{"compound": "V_O defect in a stack of m-HfO2(010) sandwiched between TiN(001) electrodes, with added O at an areal density of 3.7 nm⁻²", "system": "interface 2, m-HfO2 side, 4.3 Å from the electrode's surface plane, site bonded to 4 Hf, 9.4×10¹³ /cm²", "method": "LAK", "remark": "one site in one model", "Bader electron transfer from the defect to the electrode": 1.03}
{"compound": "N_O in orthorhombic Hf0.5Zr0.5O2 between TiN(111) electrodes with 5.6 extra O per nm²", "system": "orthorhombic Hf0.5Zr0.5O2 side of interface 1, 6.3 Å from the outer electrode plane, site with 2 Hf and 1 Zr nearest neighbors, sheet density 6.3×10¹³ cm⁻²", "method": "LAK", "remark": "one site in one model; the defect moves or rebonds away from this site", "Bader electron transfer from the defect to the electrode": -0.38, "net Bader charge of the N atom [e]": -1.75}